silanol-terminated SiO2 (α-cristobalite, (101) face) with 4.9 single ≡Si–OH sites per nm², C atom (in C12H15HfO; bonded to H, 2 C and Hf; one of 8 alike) of the adsorbed product of the step O-Hf(MeCp)2(OMe)* + H2O + H2O → O-Hf(MeCp)2(OH)* + MeOH + H2O (earlier: Hf(MeCp)2Me(OMe) binds at O-H and loses Me as CH4), surface coverage 0.61 nm⁻² | PBEsol ΔSCF on r2SCAN+rVV10 geometries (remark: its lab check passed, but had no case like this; the product may have lower forms) | core-level C 1s binding energy (from the vacuum level of the adsorbate-free surface, calibrated to one measured line) 290.28 eV